elementary step HCOOH(ad) → COOH(ad) + H(ad) on acac-modified Mo(110) (ligand density 2.3 nm⁻²), 1.75 nm² cell, acac: acetylacetonate by rev-vdW-DF2 (remark: this method missed its lab check on clean surfaces' barriers; the layer has a lower arrangement that the search missed; the saddle is mainly another motion than the bond's breaking) -> activation barrier from the adsorbed reactant 0.17 eV, reverse activation barrier from the separately adsorbed products 0.67 eV
monoclinic HfO2 (P2_1/c), W-vacancy pair (W_Hf–V_O), charge +1, spin 1/2, on the O site with 4 Hf at a mean 2.20 Å, about C1 symmetry, nucleus: Hf with 7 O at 2.04 to 2.23 Å, 3.38 Å from the atom with the most spin by HSE06 hybrid DFT -> net spin on the atom (in its Voronoi cell) 0.007 electrons, net s spin on the atom (in its PAW sphere) 0.001 electrons, net d spin on the atom (in its PAW sphere) 0.006 electrons
entrance-channel complex of the gas-phase SnH2Cl2 + BH3 → SnH3Cl + BH2Cl exchange reaction, in the singlet electronic state by ωB97X-D3(BJ) -> B-Cl distance (bond that the reaction forms) 3.75 Å, B-Cl Mayer bond order (bond that the reaction forms) 0.00
amorphous In-Ga-Zn oxide (In:Ga:Zn = 2:1:2), O atom (bonded to 1 In and 3 Zn; 2.31 Å from the defect) at an O vacancy (charge 0; the missing O was bonded to 1 Ga and 3 Zn; nearest metals Zn at 1.2 Å, Ga at 1.9 Å, Zn at 2.3 Å, Zn at 2.6 Å and Zn at 3.6 Å) by HSE06 on r²SCAN geometries (remark: such values missed their lab check; a learned potential made the glass) -> quadrupole coupling C_Q of ¹⁷O 2.46 MHz
alpha-Al2O3, C-vacancy pair (C_Al–V_O), μ_tot(q = 0) = 1 μB, μ_tot(q = -1) = 2 μB by HISS (remark: it has rearranged away from the named sites; one charge is never the lowest (negative U); the same atoms are lower as another defect; the carrier changes its orbital on the way; one vibration describes it poorly; from an extrapolated curve; such barriers missed their lab check, and real ones can be far lower) -> classical capture barrier from the configuration-coordinate curves (electron capture at charge 0) 0.04 eV
iodine-passivated Si(100)-2×1 surface with one iodine atom on each dimer atom, etch step (*Si)2(*SiI)SiI + NH3(g) → (*Si)2(*SiI)Si(NH2) + HI(g) (NH3 replacing I), 1.18 nm² surface cell by r²SCAN+rVV10 (remark: includes the strain of a crowded layer; its k-points omit Γ, so the gap may be too wide) -> highest occupied level of the slab (before the step, relative to vacuum) -5.53 eV, lowest unoccupied level of the slab (before the step, relative to vacuum) -4.13 eV, highest occupied level of the slab (after the step, with any gaseous product gone, relative to vacuum) -5.42 eV, lowest unoccupied level of the slab (after the step, with any gaseous product gone, relative to vacuum) -4.03 eV
bixbyite Y2O3, Ca-N pair (Ca_Y–N_O), charge +1, spin 1/2, on the Y site with 6 O at a mean 2.28 Å, about C1 symmetry, nucleus: Y with 6 O at 2.24 to 2.35 Å, 5.01 Å from the atom with the most spin by PBEsol on HSE06 geometries (remark: the isotropic part lacks core polarization) -> isotropic ⁸⁹Y hyperfine coupling a -2.37 MHz, axial ⁸⁹Y hyperfine coupling b (A∥ = a + 2b) -0.27 MHz
aqueous-phase reaction of HF, aided by H3O⁺, with the silicon nitride model compound Si(NH2)3-NHSi(OH)3 to break the Si–N bond, with 3 extra water molecules treated explicitly, 1 mol L⁻¹ preassembled etchant, via an associative pathway by ωB97M-V/SMD//B3LYP-D4 (remark: this method missed its lab check) -> electronic energy of the third intermediate relative to the separated reactants (adduct) -192.4 kJ/mol, electronic energy of the fourth transition state relative to the separated reactants (2 H transfers) -184.9 kJ/mol, electronic energy of the fifth transition state relative to the separated reactants (H transfer) -210.6 kJ/mol, electronic energy of the fifth intermediate relative to the separated reactants (adduct) -254.3 kJ/mol, electronic energy of the sixth transition state relative to the separated reactants (H transfer) -223.1 kJ/mol
a single N adatom on Ir(110) by r²SCAN+rVV10 (remark: not checked against measurements; the program warned about an electronic state; the slab's magnetism may be an artefact) -> adsorption energy from the free atom (negative if bound) -5.525 eV
outward diffusion of oxygen at the Mo/Si-terminated tetragonal MoSi2(110) surface, 5.6 O/nm² adlayer (3 per cell), initial state: weakest-bound atom at its most stable site up to 2.15 Å deep, final state: at its most stable surface site, others adsorbed throughout by rev-vdW-DF2 (remark: not checked against measurements; metastable, as a structure with another adatom moved lies lower; a lower minimum on the inner side makes the barrier from there higher; the saddle leads to a state with another adatom moved; not the effective barrier, as the route passes a lower minimum that would trap the atom) -> energy of the saddle point relative to the starting site (without zero-point energy) 0.36 eV
tungstenite (WS2) (P6_3/mmc), vacancy on the W sublattice (V_W), μ_tot(q = -1) = 1 μB, μ_tot(q = -2) = 2 μB by DD-r²SCAN (remark: the spin is unsure; an unsure charge correction; such values missed their lab check) -> relaxation energy (charge -1, from the geometry of charge -2) 0.06 eV, Huang Rhys factor (charge -1, from the geometry of charge -2) 3.1, effective phonon energy (charge -1, along the -1/-2 configuration coordinate) 19 meV, relaxation energy (charge -2, from the geometry of charge -1) 0.05 eV, Huang Rhys factor (charge -2, from the geometry of charge -1) 2.9, effective phonon energy (charge -2, along the -1/-2 configuration coordinate) 18 meV
amorphous indium gallium zinc oxide with an atomic ratio of In:Ga:Zn = 1:1:4, Ga atom (bonded to 4 O at 1.84 to 1.88 Å) (the lower in coupling of 2 such), pristine, quenched model 6 by r2SCAN meta-GGA (remark: such values missed their lab check; a learned potential made the glass) -> quadrupole coupling C_Q of ⁷¹Ga 9.9 MHz, field-gradient asymmetry η 0.83